Simulation summary

crystal; case; theory; remark; CBM depth below vacuum [eV]
Hf3S5Te; isolated sheet; HSE06@PBE; doubtful; 4.56
PbFI; isolated sheet, +0.75% in-plane biaxial strain; hybrid DFT (HSE06); -; 4.04
SnGeSb4Te8; isolated sheet; DFT (r2SCAN); -; 4.20
GeSb2Se2Te2; sheet; PBE+rVV10L; doubtful; 4.98
In3GaSe3S; sheet, -1.2% biaxial strain in its plane; DFT (r2SCAN); doubtful; 3.79
tin zinc sulfide (SnZnS2); isolated sheet, cell parameters taken from SnZnSe2; DFT (r2SCAN); doubtful; 4.68
Zr3S2Se4; isolated sheet, cell parameters taken from Sn3S2Se4; DFT (LDA); -; 5.36
MnNiCl4; sheet; hybrid DFT (HSE06); -; 3.98
tungsten molybdenum selenide (WMoSe4); isolated sheet, -2.4% in-plane biaxial strain; DFT-PBEsol; -; 3.73
lead oxide (PbO2); isolated sheet; DFT (r2SCAN); -; 6.89
hafnium tin sulfide (HfSnS4); isolated sheet, uniaxial Δa/a0 = +1.5%, with a the shortest lattice vector; DFT-PBEsol; -; 6.24
MnI2; sheet, -2% uniaxial strain along a shortest lattice vector; DFT-PBEsol; -; 4.22
In2GaSe2S; isolated sheet; PW91; -; 4.44
SnGeS2; isolated sheet, +1.5% in-plane uniaxial strain perpendicular to the shortest lattice vector; rev-vdW-DF2; -; 4.06
molybdenum oxide (MoO2); isolated sheet; RPBE; -; 5.68
Bi5SbSeTe8; isolated sheet, uniaxial Δa/a0 = +0.75%, with a the shortest lattice vector; PBE0@PBE; -; 4.10
Hf3S5Se; sheet; HSE06@PBE; -; 4.72
In2SeS; isolated sheet, uniaxial Δa/a0 = +4.8%, with a the shortest lattice vector; DFT-PBE; doubtful; 4.81
MoWS4; sheet; DFT (r2SCAN); -; 4.03
InSe; sheet, +0.75% biaxial strain in its plane; HSE06@PBE; -; 4.47
BiSbTe3; isolated sheet; SCAN; -; 4.29
cadmium zinc chloride (Cd2ZnCl6); isolated sheet, +1.2% in-plane biaxial strain; hybrid DFT (HSE06); -; 3.00
vanadium telluride (VTe2); isolated sheet; hybrid DFT (HSE06); -; 4.71
hafnium sulfide (HfS2); isolated sheet, uniaxial Δa/a0 = -2%, with a the shortest lattice vector; RPBE; -; 5.04
BiAs3Se2Te4; sheet; DFT-PBE; doubtful; 4.44
MoTe4Br; isolated sheet, -1% in-plane uniaxial strain perpendicular to the shortest lattice vector; HSE06@PBE; -; 3.87
SnGeSe2; isolated sheet, +0.8% in-plane uniaxial strain perpendicular to the shortest lattice vector; hybrid DFT (HSE06); doubtful; 3.11
tin lead oxide (Sn3PbO4); isolated sheet, -1.6% in-plane uniaxial strain perpendicular to the shortest lattice vector; HSE06@PBE; doubtful; 2.48
tungsten chromium oxide (WCrO6); isolated sheet; PBE+U; doubtful; 7.93
As4S3Se3; isolated sheet; DFT-PBE; doubtful; 4.71
Sb2SeTe2; isolated sheet; DFT (LDA); doubtful; 4.83
bismuth indium selenide (BiInSe3); isolated sheet, -1.6% in-plane biaxial strain; DFT-PBE; doubtful; 4.89